With r2SCAN, we obtain for Hf₆Pt₇Al₁₆ (Fm-3m) (remark: metallic, and in good metals electrons carry most of the heat) a bulk over shear modulus of 1.77, a longitudinal sound speed of 5.24 km/s, a transverse sound speed of 2.98 km/s, a mean sound speed of 3.31 km/s, a Debye temperature of 390 K and a minimum lattice thermal conductivity of 0.98 W/(m K).

With r2SCAN+rVV10, we obtain for C9H13N4NdO9 (P-1) an electron mass (along a) of 3.3 m_e.

With r2SCAN, we obtain for Sc₃Co₂Ru (P4/mmm) a wavelength (dip in reflectance) of 620 nm and a reflectance (dip in reflectance) of 44 %.

Calculations on RuCuAl₂ (P4/mmm) with r2SCAN yield a mean Bader basin volume (Ru) of 24.4 Å³, a mean Bader basin volume (Cu) of 15.9 Å³ and a mean Bader basin volume (Al) of 5.9 Å³.

Calculations on CaLa₂YFe (P4/mmm) with r2SCAN yield a formation energy of 0.17 eV per atom.

With r2SCAN, we obtain for Ba₂YAuO₆ (Fm-3m) an elastic constant (C11) of 289 GPa, an elastic constant (C12) of 68.3 GPa and an elastic constant (C44) of 64.8 GPa.

Calculations on SrPb2GeTe4 (P2/m) with r2SCAN+rVV10 yield a hole mass (along [10−1]) of 0.35 m_e, a hole mass (along b) of 0.40 m_e and a hole mass (along [101]) of 0.46 m_e.

With r2SCAN, we obtain for MgCo4Ga11 (P2/m) a field gradient Vzz (Mg) of -3.98 ×10²¹ V/m², a field gradient's asymmetry (Mg) of 0.02, a quadrupole coupling size (Mg) of 19.1 MHz and a highest NQR line (Mg) of 5.74 MHz.

With r2SCAN, we obtain for Pd₃Cu₄Au (P4/mmm) a colour CIELAB (L*) of 83, a colour CIELAB (a*) of 1, a colour CIELAB (b*) of 5 and a colour CIELAB (C*) of 5.

With r2SCAN, we obtain for RhAl₅ (Pmma) a states at the Fermi level per eV per atom of its element (Rh 4d) of 0.16 and a states at the Fermi level per eV per atom of its element (Al 3p) of 0.17.

Calculations on Y8Sn3BiTe4 (R-3m) with r2SCAN+rVV10 yield a states at Fermi level with spin-orbit coupling of 0.20 per eV per atom.

With r2SCAN+U, we obtain for NaCu2AmF8 (I422) an electrons per atom (filled shells, F 2p) of 5.6 and a band centre from the valence band top (filled shells, F 2p) of -4.84 eV.

Calculations on La₂Pd₂Si (Immm) with r2SCAN yield a mean interband ε2 from 800 to 2500 nm of 28.

Calculations on VCrGaC (P-3m1) with r2SCAN yield a states at the Fermi level of 0.51 per eV per atom.

Calculations on TiCuSi (Pnma) with r2SCAN yield a shear modulus of 84.1 GPa, a Young's modulus of 215 GPa, a Poisson ratio of 0.28, a density of 5.68 g/cm³, a hydrostatic bulk modulus of 161 GPa and a universal anisotropy index of 0.43.

With r2SCAN+U, we obtain for Ni2(O3)(SO4) (Pmn21) a magnetic moment of 0.00 μB per atom.

Calculations on ZnSb₂O₃Br₂ (P-1) with r2SCAN+rVV10 yield a formation energy of -1.31 eV per atom.

With r2SCAN+rVV10, we obtain for C₁₄H₂₀N₂O₃ (C2) an electrons per atom (filled shells, N 2p) of 3.6 and a band centre from the valence band top (filled shells, N 2p) of -6.01 eV.

Calculations on RbGeIO₆ (P312) with r2SCAN yield a formation energy of -1.15 eV per atom.

Calculations on NaGaBr₃ (P2₁/m) with r2SCAN+rVV10 yield a volume of 30.1 Å³ per atom.

Calculations on Hf3Ni12Ga (P4/mmm) with r2SCAN yield a net spin moment (with spin-orbit coupling) of 0.40 μB per formula unit.

With r2SCAN, we obtain for YNi₆P₄ (P-6m2) a mean Bader basin volume (Y) of 13.2 Å³, a mean Bader basin volume (Ni) of 10.5 Å³ and a mean Bader basin volume (P) of 14.5 Å³.

With r2SCAN, we obtain for Ta₂GeC (P6₃/mmc) a mean Bader charge (Ta) of 1.50 e, a mean Bader charge (Ge) of -1.00 e and a mean Bader charge (C) of -2.00 e.

With r2SCAN, we obtain for LaYAuSi3 (Fmmm) a states at the Fermi level of 0.34 per eV per atom.

With r2SCAN, we obtain for Sc₃Ni₈In (R3m) an absorption of a small sphere in water (400 to 700 nm) of 17 μm²/μm³ and an absorption of a small sphere in water (700 to 1350 nm) of 3.7 μm²/μm³.

With r2SCAN, we obtain for BaPd₅Ge₂ (Immm) a permittivity at 633 nm (ε1) of -2.3 and a permittivity at 633 nm (ε2) of 18.

With HSE06, we obtain for Li₂TlHgF₈ (I-4m2) a sizes of the largest moments within atomic spheres (Hg) of 0.36 μB and a sizes of the largest moments within atomic spheres (F) of 0.15 μB.

Calculations on C₁₆H₆CoN₁₀ (P2₁/c) with r2SCAN+rVV10 yield an electron mass (at 7° from c) of 9.8 m_e and an electron mass (at 7° from the normal to the bc plane) of 46 m_e.

With r2SCAN, we obtain for SrAl₂Sn₂ (P-3m1) a mean Bader basin volume (Sr) of 21.1 Å³, a mean Bader basin volume (Al) of 14.2 Å³ and a mean Bader basin volume (Sn) of 45.4 Å³.

With r2SCAN, we obtain for C₉H₁₀BrNO (Cc) a r2SCAN gap without the coupling of 3.18 eV.

With r2SCAN+U, we obtain for MnNbF₆ (P-1) a mean Bader basin volume (Mn) of 10.0 Å³, a mean Bader basin volume (Nb) of 10.5 Å³ and a mean Bader basin volume (F) of 16.0 Å³.

With r2SCAN, we obtain for CaPt₆B₂ (P6/mmm) a shear modulus of 48.6 GPa, a Young's modulus of 134 GPa, a Poisson ratio of 0.38, a density of 13.9 g/cm³, a hydrostatic bulk modulus of 179 GPa and a universal anisotropy index of 4.5.